Simulation summary

## amorphous InZnO_x (In/Zn = 2/1), In atom (bonded to 6 O at 2.11 to 2.51 Å), pristine, quenched model 7
r2SCAN with semicore states results
remark: such values missed their lab check, which had only other elements; a learned potential made the glass; the sign means little, as η is near 1
quadrupole coupling C_Q of ¹¹⁵In: 173 MHz

## amorphous InGaO_x (In/Ga = 3/1), In atom (bonded to 6 O at 2.13 to 2.33 Å), pristine, quenched model 7
r2SCAN with semicore states results
remark: such values missed their lab check, which had only other elements; a learned potential made the glass; the sign means little, as η is near 1
quadrupole coupling C_Q of ¹¹⁵In: 232 MHz

## amorphous InGaZnO4 (cooled at 3 K/ps), In atom (bonded to 6 O; 3.21 Å from the defect) at an O vacancy (charge +2; the missing O was bonded to 3 Ga; nearest metals Ga at 1.6 Å, Ga at 2.1 Å, Ga at 2.7 Å, Ga at 2.7 Å and In at 3.2 Å)
LAK on r2SCAN geometries results
remark: such values missed their lab check, which had only other elements; a learned potential made the glass; includes a lasting rearrangement of the glass
quadrupole coupling C_Q of ¹¹⁵In: -137 MHz

## amorphous In-Ga-Zn oxide (In:Ga:Zn = 4:1:1), In atom (bonded to 6 O; 3.84 Å from the defect) at an O vacancy holding one H (charge +1; as H on metal; the missing O was bonded to 4 In; nearest metals In at 2.1 Å, In at 2.2 Å, In at 2.3 Å, In at 2.8 Å and In at 3.8 Å)
LAK on r2SCAN geometries results
remark: such values missed their lab check, which had only other elements; a learned potential made the glass
quadrupole coupling C_Q of ¹¹⁵In: 225 MHz

## amorphous mixed oxide of indium, gallium and zinc in the atomic proportions 2:1:2, In atom (with a share of the trapped electrons; neighbours O at 2.07, 2.22, 2.27 and 2.46 Å; nearest metal In at 2.87 Å; 2.97 Å from the defect) at interstitial H (charge -1; as a hydroxyl; nearest metals Zn at 2.5 Å, In at 2.8 Å, In at 3.0 Å, In at 3.1 Å and Zn at 3.2 Å)
r²SCAN results
remark: such values missed their lab check, which had only other elements; a learned potential made the glass; metals trap two of the electrons, and in HSE06 such forms are almost never as stable as charge +1
quadrupole coupling C_Q of ¹¹⁵In: -320 MHz
field-gradient asymmetry η: 0.18

## amorphous InGaO_x (In/Ga = 2/1), In atom (bonded to 5 O; 3.33 Å from the defect) at an O vacancy (charge +2; the missing O was bonded to 3 In; nearest metals In at 2.3 Å, In at 2.6 Å, Ga at 2.9 Å, In at 3.3 Å and Ga at 3.4 Å)
HSE06 on r2SCAN geometries results
remark: such values missed their lab check, which had only other elements; a learned potential made the glass
quadrupole coupling C_Q of ¹¹⁵In: 259 MHz

## amorphous In-Ga-Zn oxide (In:Ga:Zn = 2:3:1), In atom (bonded to 6 O at 2.08 to 2.40 Å), defect-free, quenched sample 7
r2SCAN with semicore states results
remark: such values missed their lab check, which had only other elements; a learned potential made the glass
quadrupole coupling C_Q of ¹¹⁵In: 205 MHz

## amorphous In-Ga-Zn oxide (In:Ga:Zn = 2:1:3), In atom (bonded to 6 O; 2.65 Å from the defect) at interstitial H (charge +1; as a hydroxyl; nearest metals In at 2.5 Å, In at 2.7 Å, In at 2.8 Å, Zn at 2.9 Å and Zn at 3.1 Å)
LAK on r2SCAN geometries results
remark: such values missed their lab check, which had only other elements; a learned potential made the glass
quadrupole coupling C_Q of ¹¹⁵In: 339 MHz

## amorphous InGaO_x (In/Ga = 1/1), In atom (neighbours O at 2.04, 2.14, 2.17 and 2.51 Å; H at 1.73 Å; nearest metal Ga at 3.22 Å; 1.73 Å from the defect) at an O vacancy holding two H (charge 0; as two H on metals; the missing O was bonded to 2 In and 1 Ga; nearest metals Ga at 1.7 Å, In at 2.2 Å, In at 2.2 Å, In at 3.6 Å and Ga at 3.7 Å)
LAK on r2SCAN geometries results
remark: such values missed their lab check, which had only other elements; a learned potential made the glass
quadrupole coupling C_Q of ¹¹⁵In: -436 MHz
field-gradient asymmetry η: 0.23

## amorphous In-Zn oxide (In:Zn = 1:2), In atom (bonded to 6 O and 1 H; to 6 O without the defect; 1.91 Å from the defect) at interstitial H (charge -1; as H on metal; nearest metals Zn at 1.6 Å, In at 1.9 Å, Zn at 2.1 Å, Zn at 2.6 Å and Zn at 3.2 Å)
HSE06 on r2SCAN geometries results
remark: such values missed their lab check, which had only other elements; a learned potential made the glass; usually not the lowest form at this charge
quadrupole coupling C_Q of ¹¹⁵In: -181 MHz

## amorphous InZnO_x (In/Zn = 5/1), In atom (bonded to 5 O; to 6 O without the defect; 2.66 Å from the defect) at an O vacancy (charge +2; the missing O was bonded to 4 In; nearest metals In at 2.3 Å, In at 2.7 Å, In at 2.7 Å, In at 2.9 Å and In at 3.5 Å)
LAK on r2SCAN geometries results
remark: such values missed their lab check, which had only other elements; a learned potential made the glass; includes a lasting rearrangement of the glass
quadrupole coupling C_Q of ¹¹⁵In: 223 MHz

## amorphous mixed oxide of indium, gallium and zinc in the atomic proportions 3:2:1, In atom (bonded to 5 O; 3.42 Å from the defect) at interstitial H (charge -1; as a hydroxyl; nearest metals Ga at 2.6 Å, In at 2.7 Å, In at 2.8 Å, In at 3.0 Å and In at 3.4 Å)
HSE06 on r2SCAN geometries results
remark: such values missed their lab check, which had only other elements; a learned potential made the glass; it may ionize in a larger cell; metals trap two of the electrons, and in HSE06 such forms are almost never as stable as charge +1
quadrupole coupling C_Q of ¹¹⁵In: 300 MHz